Calculated properties

1. ordered Ta0.5Nb0.5C (P-6, No. 174), -2.4% biaxial strain in the (0001) plane, other dimensions held: DFT-PBEsol average nearest-neighbor distance 2.132 Å, shortest Nb–neighbor distance in the first coordination shell 2.130 Å, largest Nb–ligand distance in the first coordination shell 2.150 Å
2. PbSe, sheet, -0.5% uniaxial strain in its plane, at right angles to a shortest lattice vector: DFT-PBEsol average nearest-neighbor distance 2.796 Å, vertical distance between the top and bottom atoms 2.852 Å, shortest Se–neighbor distance in the first coordination shell 2.796 Å, largest Se–ligand distance in the first coordination shell 3.056 Å, in-plane lateral strain 0.297 %